{"formula": "fivefold-coordinated site on ScF3(100)", "case": "reaction Sc* + 3 F* + CH3SH(g) → Sc vacancy + ScF2(SCH3)(g) + HF(g) at a top Sc atom (originally bonded to 5 F), lateral cell area of 1.62 nm²", "xc": "HSE06-D3(BJ)//r²SCAN+rVV10", "remark": "r2SCAN+rVV10 missed its lab check on which materials etch; includes a rearrangement of the surface; the vacancy's form may be peculiar to r2SCAN+rVV10", "total reaction energy per atom removed [eV]": 6.68}
{"formula": "GaP (gallium(III) phosphide)", "case": "Li at an interstitial site", "xc": "r²SCAN with HSE06 band edges", "remark": "a lower state may be missing", "highest stable charge state [e]": 1, "lowest stable charge state q [e]": 0.00}
{"formula": "fluorinated α-Al2O3(0001) with 15.3×10¹⁴ F/cm²", "case": "ligand transfer F* + TiCl4 → Cl* + TiFCl3, which hands Cl to a top Al atom (originally bonded to 3 O and 3 F; already with 2 Cl in place of as many F), lateral cell area of 1.37 nm²", "xc": "ωB97M-V//r²SCAN+rVV10", "remark": "not checked against measurements; a surface atom is also pulled from its site; the product has a lower form", "reaction energy from the separated reactants to the separated products [eV]": 2.24, "energy change on desorption of the gaseous product [eV]": 1.27}
{"formula": "α-cristobalite SiO2(101) with a single-silanol density of 4.9 nm⁻²", "case": "loss peak (mostly the O-H stretch of OH bonded to Hf and Si) in the infrared difference spectrum (after less before, reacting groups only, field normal to the surface, 20 cm-1 line width) of the step Hf-O-H* + Ti(OMe)4 → Hf-O-Ti(OMe)3* + MeOH (earlier: HfCl4 binds at O-H and loses Cl as HCl, then H2O replaces the grafted group's Cl with OH, releasing HCl (three times)), lateral cell size 1.6 nm²", "xc": "r²SCAN+rVV10", "remark": "such values missed their lab check in r2SCAN+rVV10; the product may have lower forms", "harmonic frequency ω [1/cm]": 3693}